DFT results

crystal	symmetry	case	method	V/N [Å3/atom]
(V0.375Nb0.625)2O5	C2/c	random solid solution	r²SCAN	11.4